Crystal; Space group; System; Theory; Result
TiTa35InSi17C18; P3m1; -; r²SCAN; bulk elastic modulus 230 GPa
Ba6Pt5Te16; C2/m; (001) surface; r²SCAN; surface energy γ 0.07 J m-2
K2TeO4; Pnma, No. 62; -; r²SCAN; "mass density 3.30 g cm⁻³; atomization energy per atom 3.70 eV/atom"
Sr3Te2Br2; R-3m, No. 166; -; r²SCAN+rVV10; cell volume per atom 36.9 Å³/atom
Ag7Cu8InAl16S32; Cm; -; r²SCANh; cell volume per atom 19.9 Å³/atom
Ca2Ge7O16; P-4b2; -; r²SCAN; bulk elastic modulus 124 GPa
Ni3Ga2Ge; P-6m2, No. 187; -; r²SCAN; bulk elastic modulus 152 GPa
Ti2Cu2O; P-3m1; (01-12) surface; r²SCAN; surface energy γ 1.19 J m-2
BaAc2O4; R-3m, No. 166; -; HSE; theoretical smallest direct band-gap energy Eg,dir 4.58 eV
La3O4Cl; I-4m2, No. 119; nonmagnetic calculation; r²SCAN; formation energy -3.57 eV/atom
Ra2CePtO6; Fm-3m, No. 225; -; r²SCAN+U; cell volume per atom 15.4 Å³/atom
Rb2RuBr6; Fm-3m, No. 225; -; r²SCAN+rVV10; "maximum on-site magnetic moment 1.41 Bohr magnetons; net magnetization 0.00 T"